Computed values

| formula | functional | remark | segregation energy from the same defect in bulk IrAl (negative if bound) [eV] |
|---|---|---|---|
| transport of a substitutional Ge atom with an accompanying vacancy on the Al sublattice along the Σ3 (111)[1-10] symmetric tilt grain boundary of CsCl-prototype IrAl | GGA-PBEsol | not checked against measurements | 0.50 |